DFT results

Q: What does r2SCAN on HSE06 geometries give for Al on Y's site next to a vacancy of O in cubic Y2O3 (Ia-3) (charge -1, spin 1/2, on the Y site with 6 O at a mean 2.28 Å, about C1 symmetry, nucleus: Y with 5 O at 2.24 to 2.36 Å, with the most spin) (remark: hardly checked against measurements for such a metal; the orbital term is left out, and may be large; the isotropic part lacks core polarization)?
A: The isotropic ⁸⁹Y hyperfine coupling a is -18.7 MHz and the axial ⁸⁹Y hyperfine coupling b (A∥ = a + 2b) is -4.20 MHz.